Calculated properties

amorphous In-Ga-Zn-O (In:Ga:Zn = 3:1:2), Zn atom (bonded to 5 O; 3.90 Å from the defect) at an O vacancy with one H 3.3 Å away (charge -1; as H on metal; the missing O was bonded to 3 In and 1 Zn; the metals nearest to the vacant site are In at 1.7 Å, In at 2.1 Å, In at 2.5 Å, In at 2.7 Å and Zn at 3.7 Å); r²SCAN (remark: such values missed their lab check; a learned potential made the glass; it may ionize in a larger cell; metals trap two of the electrons, and in HSE06 such forms are almost never as stable as charge +1); C_Q(⁶⁷Zn) -23.2 MHz; EFG asymmetry parameter η 0.35
amorphous Ga-Zn-O with Ga:Zn = 1:1, Zn atom (bonded to 4 O at 1.85 to 2.03 Å), defect-free quenched configuration #3; LAK on r2SCAN geometries (remark: such values missed their lab check; a learned potential made the glass); C_Q(⁶⁷Zn) -25.2 MHz